Simulation summary

| Formula | Space group | Case | Theory | ²⁷Al quadrupolar coupling constant [MHz] | Integrated spin magnetization in the atom's Voronoi volume [electrons] |
|---|---|---|---|---|---|
| wurtzite AlN | P63mc | Ge on Al's site next to Ti on Al's site, charge +1, spin 1/2, about Cs symmetry, nucleus: Al with 4 N at 1.88 to 1.91 Å, 3.02 Å from the atom with the most spin | r2SCAN on HSE06 geometries | -2.18 | 0.005 |